Ge₂₉As₅Se₆₆ glass (at.%) | r2SCAN with HSE06's shift (remark: a learned potential made the glass; this method failed a lab check: Tauc gap, between like materials) | computed Tauc-plot optical bandgap: 1.62 eV
amorphous Si93B7 oxynitride with 54% N | r2SCAN with HSE06's shift (remark: a learned potential made the glass) | computed Tauc-plot optical bandgap: 4.63 eV | refractive index at 633 nm: 1.764